Calculated properties

Compound	Functional	Remark	Result
a-B20.8Si20.8O29.2N29.2	r2SCAN with HSE06's shift	a learned potential made the glass	calculated optical gap E_opt from Tauc extrapolation 4.97 eV; n(633 nm) 1.707
a-Al17Si12.8Y12.8O31.6N25.8	r2SCAN with HSE06's shift	a learned potential made the glass	calculated optical gap E_opt from Tauc extrapolation 4.40 eV; n(633 nm) 1.967
a-Si20.8B7.9Al7.2O64.2	r2SCAN with HSE06's shift	a learned potential made the glass	calculated optical gap E_opt from Tauc extrapolation 7.24 eV; n(633 nm) 1.472
a-Si22.2K12.9Na9.3O55.6	r2SCAN with HSE06's shift	a learned potential made the glass	calculated optical gap E_opt from Tauc extrapolation 5.38 eV; n(633 nm) 1.491
amorphous Si oxynitride with 92% N	r2SCAN with HSE06's shift	a learned potential made the glass	calculated optical gap E_opt from Tauc extrapolation 4.69 eV; n(633 nm) 2.020
a-La22.2Pb22.2O55.6	r2SCAN with HSE06's shift	a learned potential made the glass	calculated optical gap E_opt from Tauc extrapolation 2.56 eV; n(633 nm) 2.291
amorphous silver-gallium-silicon-sulfur (20 at.% Ag, 5 at.% Ga, 25 at.% Si and 50 at.% S)	r2SCAN with HSE06's shift	a learned potential made the glass; this method failed a lab check: Tauc gap, between like materials	calculated optical gap E_opt from Tauc extrapolation 1.56 eV
a-Si28.1Y9.4O46.9N15.6	r2SCAN with HSE06's shift	a learned potential made the glass	calculated optical gap E_opt from Tauc extrapolation 5.06 eV; n(633 nm) 1.767
a-Si15.6B15.2Na10.2O59	r2SCAN with HSE06's shift	a learned potential made the glass	calculated optical gap E_opt from Tauc extrapolation 6.68 eV; n(633 nm) 1.481
amorphous Si62B23Al15 oxynitride with 20% N	r2SCAN with HSE06's shift	a learned potential made the glass	calculated optical gap E_opt from Tauc extrapolation 5.89 eV; n(633 nm) 1.571
a-Si28.4B12.8O24.7N34.1	r2SCAN with HSE06's shift	a learned potential made the glass	calculated optical gap E_opt from Tauc extrapolation 4.66 eV; n(633 nm) 1.779
a-La18.6Hf14.1Bi4.5O62.8	r2SCAN with HSE06's shift	a learned potential made the glass	calculated optical gap E_opt from Tauc extrapolation 4.19 eV; n(633 nm) 2.114